DFT results

We ran HISS on the (11-20) surface of InGaNAs [R3m] (9.3 Å film) and found that its electron affinity is 4.47 eV.